Calculated properties

[r²SCAN+SOC] Ba₂Ti₂O₅ (P4/mmm, tetragonal), V_Ti×, supercell size: 36 atoms, reference: pure elements: formation energy E_f = 3.0 eV
[DFT-r2SCAN] CaLa₂Pd₂ (P4/mbm, tetragonal), V_Ca×, supercell size: 30 atoms, reference: pure elements: formation energy E_f = 1.1 eV